Crystal; Symmetry; Functional; Remark; Result
RhPt; P4/mmm; DFT (r2SCAN); -; "lattice constant a 2.739 Å; lattice constant c 3.865 Å; density 17.07 g/cm³; mean distance to the nearest neighbour 2.736 Å; shortest distance from Rh to another atom 2.736 Å"
ordered NaZnGe0.5Sn0.5; P-6m2, No. 187; DFT-PBEsol; doubtful; density of states within about 0.2 eV of the Fermi level 0.339 states/eV per atom
Y2HfAs3; P-3m1; r2SCAN+SOC; -; volume 22.7 Å³ per atom
Sr2SeH2; I4/mmm, No. 139; SCAN; -; formation energy -1.29 eV per atom